Calculated properties

Fm-3m Ag(111) on P42/mnm GeO2(100), fit 3 | r2SCAN+rVV10 (remark: this method failed a lab check: work of separation) | interface separation energy 0.694 J/m^2
BaSe(100)/Mg2Sn(110) stack | r2SCAN+rVV10 | interface separation energy 0.708 J/m^2 | minimum distance across the interface d_min 2.86 Å | interface dipole barrier -1.91 eV
F-43m GaAs(111)B on P-3m1 Pr2O3(0001) | r2SCAN+rVV10 | interface separation energy 0.961 J/m^2 | minimum distance across the interface d_min 1.83 Å | interface dipole barrier 0.901 eV
TiSe2(0001)/CdCl2(0001) stack | r2SCAN+rVV10 (remark: this method failed a lab check: work of separation) | interface separation energy 0.213 J/m^2
CaF2(111)/CdCl2(0001) stack | r2SCAN+rVV10 | interface separation energy 0.296 J/m^2 | minimum distance across the interface d_min 3.18 Å | interface dipole barrier 0.218 eV
CuGaSe2(110)/ZnGeP2(110) stack | r2SCAN+rVV10 | interface separation energy 1.58 J/m^2 | minimum distance across the interface d_min 2.20 Å | interface dipole barrier -0.122 eV
SrSb2O6(11-20)/MgB9N(0001) stack, lattice match 2 | r2SCAN+rVV10 | interface separation energy 3.42 J/m^2 | minimum distance across the interface d_min 1.42 Å | interface dipole barrier -0.508 eV
KNbO3(010)/rhombohedral BaTiO3(11-20) stack | r2SCAN+rVV10 | interface separation energy 2.62 J/m^2 | minimum distance across the interface d_min 2.10 Å | interface dipole barrier 0.396 eV
TaN(10-10) (P-62m)/BaF2(111) stack | r2SCAN+rVV10 (remark: this method failed a lab check: work of separation) | interface separation energy 1.28 J/m^2
Li2Se(110)/PbZrO3(100) stack | r2SCAN+rVV10 | interface separation energy 0.860 J/m^2 | minimum distance across the interface d_min 1.82 Å | interface dipole barrier 0.728 eV
P6/mmm TaB2(10-11) on P63/mmc WB2(0001) | r2SCAN+rVV10 | interface separation energy 4.62 J/m^2 | minimum distance across the interface d_min 2.19 Å | work function difference (TaB2 minus WB2) -0.406 eV
P-3m1 TiSe2(0001) on P42/nmc ZrO2(101) | r2SCAN+rVV10 (remark: this method failed a lab check: work of separation) | interface separation energy 0.474 J/m^2
CaF2(110)/NiF2(100) stack | r2SCAN+rVV10 | interface separation energy 0.661 J/m^2 | minimum distance across the interface d_min 1.88 Å | interface dipole barrier -1.48 eV
P63/mmc V2AlC(0001) on P-3m1 Ag2BaS2(0001) | r2SCAN+rVV10 (remark: this method failed a lab check: work of separation) | interface separation energy 2.13 J/m^2
I41/a BaWO4(001) on P-4m2 InGaAs2(001) [zincblende (100)] | r2SCAN+rVV10 | interface separation energy 0.722 J/m^2 | minimum distance across the interface d_min 2.11 Å | interface dipole barrier -1.22 eV
YGe(001)/Pd4S(100) stack | r2SCAN+rVV10 | interface separation energy 3.60 J/m^2 | minimum distance across the interface d_min 2.42 Å | work function difference (YGe minus Pd4S) -1.80 eV